{"formula": "N-for-Si substitution at a Si dangling bond with three C back-bonds near the SiO2/4H-SiC(11-20) interface", "case": "0.8 Å into the 4H-SiC from interface 2", "xc": "HISS", "remark": "one site in one model; shallow levels aren't counted", "equilibrium charge state for E_F = E_VBM of 4H-SiC [e]": 1, "stable charge state at the CBM of 4H-SiC [e]": 0.00}